At the r²SCAN + Landauer transport level, the asymmetric 27.8° grain boundary (2 -8 7)/(-10 4 1) (Σ13) in fcc Rh (remark: this method missed its lab check) shows a specific resistance of 0.373 fΩ m², a mean electron reflection probability for incidence from the (2 -8 7) grain of 45.8 %, a mean electron reflection probability for incidence from the (-10 4 1) grain of 47.1 % and a Landauer conductance divided by cross-sectional area of 1.246 ×10¹⁵ S/m². At the ωB97M-V/SMD//B3LYP-D4 level, the oxidation of the Ge–H bond in the Ge cluster model GeH(GeH3)2-H by peracetic acid in aqueous solution (one-step oxidation pathway at c_etchant = 1 M, model with 3 additional explicit H₂O) (remark: this method missed its lab check; probably too high, as this functional overestimates saddles with a long O-O bond) shows an electronic energy of the transition state relative to the separated reactants (Ge-O forms, H-O forms, Ge-H breaks, O-O breaks and 2 H transfers) of 78.2 kJ/mol. At the r²SCAN ΔSCF on r²SCAN+rVV10 geometries level, a surface Si atom (bonded to C and 3 Si; 1.9 Å below the surface's top heavy atom; one of 9 alike) of Si(111), with one CH3 on each top Si atom shows a Si 2p3/2 core ionization energy (vacuum-level reference, calibrated using one measured peak) of 103.33 eV, a ΔBE(Si 2p3/2) vs. the substrate peak of 0.28 eV, an initial-state part of BE(Si 2p3/2) − BE(substrate Si 2p3/2) of 0.05 eV and a Si 2p3/2 core-level shift from the substrate line (final-state part only) of 0.23 eV. At the ωB97X-D3(BJ) level, the transition state of the gas-phase reaction Hf(CH3O)3Cp + Si(OH)2(OSiH3)2 → Hf(OSi(OH)(OSiH3)2)(CH3O)3 + CpH (singlet path; second reactant: a molecular model of a geminal silanol; surface modeled: silica) shows a H···C separation in the nascent bond of 1.38 angstrom and a MBO(H···C) for the bond being formed of 0.50. At the rev-vdW-DF2 level, the reaction AlF2* → AlF* + F* on Ir(111) (remark: this method puts whole depositions too far uphill) shows a ΔrE for separately adsorbed species of 1.07 eV. According to ωB97X-D3(BJ), gaseous RhOF2⁻ (triplet, anion of: difluorooxorhodium) has a harmonic wavenumber of normal mode 1 of 6 in order of increasing frequency of 127 cm-1, a harmonic wavenumber of normal mode 2 of 6 in order of increasing frequency of 192 cm-1, a harmonic wavenumber of normal mode 3 of 6 in order of increasing frequency of 206 cm-1, a harmonic wavenumber of normal mode 4 of 6 in order of increasing frequency of 486 cm-1, a harmonic wavenumber of normal mode 5 of 6 in order of increasing frequency of 506 cm-1 and a harmonic wavenumber of normal mode 6 of 6 in order of increasing frequency of 928 cm-1. According to ωB97M-V//ωB97X-D3(BJ), the gas-phase dissociation Mo(NtBu)2Br2 → Mo(NtBu)2Br + Br (remark: not checked against measurements) has a BDE at 0 K of 3.45 eV. At the r²SCAN-D4//ωB97X-D3(BJ) level, the gas-phase dissociative electron attachment e⁻ + Al(nBu)Cl2 → Al(nBu)Cl + Cl⁻ (remark: not checked against measurements) shows a thermodynamic energy threshold E_thr at 0 K of 1.47 eV. According to B2GP-PLYP-D3(BJ)//ωB97X-D3(BJ), gaseous RhOBr⁻ (quartet, anion of: bromooxorhodium) (remark: the doublet is spin-contaminated, so the true gap may differ much) has an E_elec(S = 1/2) − E_elec(S = 3/2) of 0.32 eV. According to rev-vdW-DF2, Zn adatom on a free-standing 1H-NbS2 monolayer containing a single top-layer S vacancy (adsorbed from above) (remark: the same calculation in r2SCAN+rVV10 missed its lab check) has a height above the mid-plane of the sheet of 1.93 angstrom. At the HSE level, the H interstitial (H_i) in tetragonal perovskite PTO shows a d_min(H–O), q = +1 of 0.97 angstrom, a d_min(H–O), q = 0 of 0.97 angstrom and a d_min(H–Ti), q = -1 of 1.66 angstrom. At the HSE level, the Σ33 (441)[1-10] symmetric tilt grain boundary in rock-salt MgO (remark: not checked against measurements) shows a work of separation, W_sep of 1.77 J/m2.